Calculated properties

crystal & case & method & remark & (+4/+2) charge transition level above the a-In2O3 VBM [eV] & (+2/-1) charge transition level above the a-In2O3 VBM [eV] \\
\hline
V_O + N near the interface of a-HfO2 on a-In2O3 & d_int = 1.0 Å (in a-HfO2, from interface #1) & TASK & one site in one model; includes a wider rearrangement of the stack; the same calculation in HSE06 missed its lab check & 1.30 & 0.91 \\